First-principles data

La₂MgO₄ (Cmce) was studied in DFT (r2SCAN), where its B/G equals 1.64, its speed of longitudinal sound waves equals 6.07 km s⁻¹, its sound velocity v_T (shear mode) equals 3.52 km s⁻¹, its mean sound velocity v_m equals 3.90 km s⁻¹, its Debye temp. equals 485 K and its κ_ph,min equals 1.3 W/m-K.

Er₂RuIn (P4/mmm) was studied in DFT (r2SCAN) (remark: metallic, and in good metals electrons carry most of the heat), where its B/G equals 1.99, its speed of longitudinal sound waves equals 3.75 km s⁻¹, its sound velocity v_T (shear mode) equals 2.06 km s⁻¹, its mean sound velocity v_m equals 2.30 km s⁻¹, its Debye temp. equals 243 K and its κ_ph,min equals 0.55 W/m-K.